{"compound": "Ge2N2O", "space_group": "Cmc2_1, #36", "method": "PW91", "calculated lowest direct bandgap [eV]": 2.620}
{"compound": "YScTa2O8", "space_group": "P2, #3", "system": "under uniaxial strain of -1.6% in the [010] direction", "method": "DFT-PBE", "remark": "doubtful", "electron effective mass [m_e]": 3.05}
{"compound": "RuO2 (ruthenium dioxide)", "space_group": "P4_2/mnm, #136", "system": "(001) in-plane biaxial strain of +2.4%, no out-of-plane cell relaxation", "method": "DFT-PBEsol", "D(E) averaged from about 0.2 eV below to about 0.2 eV above E_F [states/eV per atom]": 0.639, "total energy per atom referenced to zero strain [meV/atom]": 19.27, "direction-averaged in-plane stress σ_ip (positive for tension) [GPa]": 12.35}
{"compound": "wurtzite gallium nitride", "lab value": "band gap 3.3 eV (0 K, direct)", "method": "HSE06@PBE", "calculated band gap [eV]": 2.92}
{"compound": "YInN2", "space_group": "P3m1, #156", "method": "PW91", "remark": "doubtful: it includes the strain energy of another functional's geometry", "energy per atom referenced to the P-3m1 atomic arrangement [meV/atom]": -6.947}
{"compound": "AuAg9In2", "space_group": "Cmmm, #65", "method": "DFT-PBE", "D(E) averaged from about 0.4 eV below to about 0.4 eV above E_F [states/eV per atom]": 0.294}
{"compound": "TeSMo2O12", "space_group": "I4mm, #107", "method": "DFT-PBE", "theoretical density [g/cm³]": 3.630, "average nearest-neighbor distance ⟨d_NN⟩ [angstrom]": 1.709, "unit cell dimension a [angstrom]": 7.020, "lattice parameter c [angstrom]": 10.09, "mean S-site bond distance (CN = 6) [angstrom]": 1.927}
{"compound": "BaCd2P2", "space_group": "P-3m1", "method": "DFT-r2SCAN", "incompressibility [GPa]": 56}
{"compound": "MnCoNi2", "space_group": "Pmmm, #47", "system": "under uniaxial strain of -1.6% in the [100] direction", "method": "DFT-PBEsol", "unit cell dimension a [angstrom]": 2.422, "b-axis lattice constant [angstrom]": 3.536, "lattice parameter c [angstrom]": 4.934, "theoretical density [g/cm³]": 9.087, "average nearest-neighbor distance ⟨d_NN⟩ [angstrom]": 2.418, "shortest bond length from Ni to its first coordination sphere [angstrom]": 2.415}
{"compound": "PrBi2O4I", "space_group": "P4/mmm", "system": "at 12 GPa", "method": "DFT-PBEsol", "dilatation ΔV/V [%]": -12.56}
{"compound": "ZnMn2O4 (zinc manganite)", "space_group": "I4_1/amd, #141", "system": "under uniaxial strain of +2.4% in the [001] direction", "lab value": "ZnMn2O4 (spinel, I41/amd): band gap 1.7 eV (p-type)", "method": "DFT-PBEsol", "remark": "not the ground state", "calculated band gap [eV]": 0.20}
{"compound": "In3I2Br", "space_group": "P-6m2, #187", "method": "revPBE", "hole eff. mass (directional harmonic avg.) [m_e]": 0.257}